| Crystal | Space group | Case | Theory | Result |
|---|---|---|---|---|
| Pb2NbTiO6 | P4mm | - | LAK | electronic density of states near the Fermi level (within about 0.2 eV) 0.326 states/eV per atom |
| SnZnO2 | P4mm | - | r2SCAN+D3(BJ) | CBM effective mass 0.51 m_e |
| InGa2P3 | P63mc | - | SevenNet-l3i5 (machine-learned potential) | volume per atom 23 A^3/atom |
| GaAl2P3 | I-4m2 | on the lattice of GaAl2As3 | PET-MAD-S 1.6 (machine-learned potential) | stiffness matrix element C44 53.08 GPa; VRH Poisson's ratio 0.169; longitudinal wave velocity of the polycrystalline aggregate 6.443 km/s; speed of sound (shear waves, polycrystal) 4.067 km/s; Debye characteristic temperature from elastic data 469.3 K |